DFT results

DFT (PBEsol) run on monoclinic ferric arsenate, (001)-oriented surface, 11.0 Å slab (remark: not the ground state) finished: γ_surf = 0.86 J/m^2
MACE-MPA-0 (machine-learned potential) run on LaCoSb2 in #129, (101)-oriented surface, 4.0 Å slab finished: γ_surf = 0.64 J/m^2
DFT-LDA run on Ga3Al2N2Sb3 in #8, (010)-oriented surface, 7.7 Å slab finished: γ_surf = 0.24 J/m^2
MS0 run on ZrNb2N in #129, (100)-oriented surface, 8.2 Å slab (remark: doubtful: it includes the strain energy of another functional's geometry) finished: γ_surf = 2.40 J/m^2